[r²SCAN+rVV10] amorphous SiO2 with 4.1×10¹⁴ OH/cm², reaction [CH3O3S]* + MoO2Cl2 → Cl* + [CH3O3S]MoO2Cl at a full inhibitor layer of methanesulfonic acid (bound by MeSO3H + OH* → CH3SO3* + H2O; 3.4 per nm²), simulation cell cross-section 1.45 nm² (remark: an unconfirmed saddle; one patch of a glass that a learned potential made; the slab has a lower form): length of the reacting Mo–O bond in the transition-state structure = 2.28 Å, length of the reacting Cl–Si bond in the transition-state structure = 2.32 Å, length of the reacting Mo–Cl bond in the transition-state structure = 2.63 Å, length of the reacting O–Si bond in the transition-state structure = 2.02 Å